crystal, symmetry, system, functional, remark, result
monoclinic NaCrO2, C2/m, -, DFT (PBEsol), -, mass density 4.444 g/cm³; average nearest-neighbor distance ⟨dNN⟩ 2.084 angstrom; cell parameter a 5.045 angstrom; lattice constant b 2.981 angstrom; c 5.593 angstrom; β (conventional cell) 108.1 °
Li2CoRhO4, C2/m, -, PET-OMat-S (machine-learned potential), -, V/N 8.9 Å^3/atom
orthorhombic Ti3CoPd2Ge3, Amm2, uniaxial strain ∥ [001]: +2%, r2SCAN meta-GGA, -, V/N 14.9 Å^3/atom
cubic FeCoMn2, F-43m, +1% isotropic strain within the (111) plane, DFT (PBE), -, electronic DOS in a window of about ±0.2 eV centered on the Fermi energy 1.010 states/eV per atom; ⟨vF⟩ 1.776 10⁵ m/s; spin polarisation of the electronic states near the Fermi level 67.92 %; largest single-site spin moment (m_max) 2.615 Bohr magnetons; energy relative to the unstrained structure 2.824 meV per atom; avg. in-plane stress (+ = tension) 3.954 GPa
monoclinic ordered Ge0.25Si0.75O2, C2, -, DFT (PBE), -, cell parameter a 7.198 angstrom; lattice constant b 7.194 angstrom; c 7.101 angstrom; mass density 2.573 g/cm³; average nearest-neighbor distance ⟨dNN⟩ 1.639 angstrom; β (conventional cell) 90.29 °
rhombohedral PbMgSeTe, R3m, -, HSE06@PBE, -, theoretical band gap Eg 1.92 eV
trigonal B2AlSb3, P3m1, -, MACE-MPA-0 (machine-learned potential), -, V/N 21.8 Å^3/atom
CaSrSn2O6, P4/mmm, at 6 GPa, PW91, doubtful, harmonic mean of the directional hole effective masses 1.032 mₑ
NaKNiF4, I4mm, "+2.4% biaxial strain in the (001) plane, other dimensions held", MACE-MPA-0 (machine-learned potential), -, energy relative to the unstrained structure 5.347 meV per atom; avg. in-plane stress (+ = tension) 2.261 GPa
trigonal GaAl2AsSb2, P3m1, -, PET-MAD-S 1.6 (machine-learned potential), -, V/N 27.1 Å^3/atom
orthorhombic ordered Mg0.375Zn0.625O, Amm2, -, MACE-MPA-0 (machine-learned potential), -, V/N 12.9 Å^3/atom
trigonal TiSiC2, P3m1, -, WC, doubtful: it includes the strain energy of another functional's geometry, E_f -0.18 eV per atom